r2SCAN+SOC gives NaCu3SSe (No. 156) a ΔEf of -0.5 eV per atom. r²SCAN gives Li3Ga (Fm-3m) a ΔEf of -0.2 eV per atom. rVV10 predicts that WRe2S2Se4 (Cm) has a ΔEf of -0.4 eV per atom. LDA predicts that GaTlF6 (No. 148) has a ΔEf of -2.3 eV per atom. PET-OMAD-S (machine-learned potential) predicts that GaAlSb2 (P2/m) has a ΔEf of 0.0 eV per atom. r2SCAN+D3(BJ) predicts that Ca2Ga2S5 (P-3m1) has a ΔEf of -1.6 eV per atom. GGA-PBEsol predicts that Ga4SiGe3O14 (No. 166) has a ΔEf of -1.8 eV per atom. optB86b-vdW predicts that ordered Ge0.75Si0.25 (No. 12) (remark: doubtful: it includes the strain energy of another functional's geometry) has a ΔEf of 0.0 eV per atom. SevenNet-0 (machine-learned potential) predicts that K2HfTeO6 (No. 225) has a ΔEf of -2.1 eV per atom. r2SCAN+SOC gives ScZrAg4Ga2 (No. 187) a ΔEf of -0.2 eV per atom. MACE-MPA-0 (machine-learned potential) gives AlTaO4 (C2/m) a ΔEf of -3.1 eV per atom. r²SCAN predicts that Mn3Sn (No. 225) (remark: not the ground state) has a ΔEf of 0.1 eV per atom. GGA-PBEsol predicts that Ga2Al4N3P3 (No. 8) has a ΔEf of -0.6 eV per atom. r2SCAN+rVV10 predicts that fluorite-type PtSn2 (Fm-3m) has a ΔEf of -0.5 eV per atom. r²SCAN predicts that Cd2PbSe2S2 (No. 42) has a ΔEf of -0.5 eV per atom. LDA predicts that ZnMoSe4 (No. 13) (remark: doubtful: it includes the strain energy of another functional's geometry) has a ΔEf of -0.2 eV per atom. vdW-DF2 predicts that Li3YAs2 (No. 164) has a ΔEf of -1.0 eV per atom. LDA gives Mg2Cu2AsP (No. 74) (remark: doubtful: it includes the strain energy of another functional's geometry) a ΔEf of -0.4 eV per atom. BEEF-vdW gives Ta3WAs4 (No. 5) a ΔEf of -0.3 eV per atom. r2SCAN+rVV10 gives Rh4NiAu (P4/mmm) a ΔEf of 0.1 eV per atom. HSE gives La4Ga3Si5 (No. 8) a ΔEf of -0.8 eV per atom. MACE-MPA-0 (machine-learned potential) predicts that SrH2PbO2BrCl (Cm) has a ΔEf of -1.7 eV per atom. rVV10 predicts that Sn3S5Se (No. 8) has a ΔEf of -0.5 eV per atom. LDA predicts that chalcopyrite silver thioaluminate has a ΔEf of -0.8 eV per atom.